According to DFT-PBEsol, AgCu2Al in R3m has a density of states within about 0.2 eV of the Fermi level of 0.283 states/eV per atom, a mean Fermi velocity of 8.369 10⁵ m/s, a Drude plasma energy (mean over directions) of 6.878 eV, a Drude plasma energy (in the basal plane) of 6.652 eV, a Drude plasma energy (along c) of 7.308 eV and a resistivity times mean free path, ρλ (mean over directions) of 10.09 10⁻¹⁶ Ω m².
According to DFT-PBE, CoNiGeSi in Pmn21 (+1.2% uniaxial strain along [010]) has a density of states within about 0.2 eV of the Fermi level of 0.411 states/eV per atom, an energy relative to the unstrained cell of 0.603 meV/atom and a uniaxial stress, positive in tension of 1.153 GPa.
At the WC level, δ-NbN (at 10 GPa) shows a density of states within about 0.2 eV of the Fermi level of 0.433 states/eV per atom and a mean Fermi velocity of 8.986 10⁵ m/s.
At the DFT (LDA) level, Rb2Cu2Cl3Br3 in Cm (on the lattice of Cs2Cu2Cl3Br3) (remark: doubtful) shows a density of states within about 0.2 eV of the Fermi level of 0.754 states/eV per atom and a largest spin moment on one atom of 0.000 μB.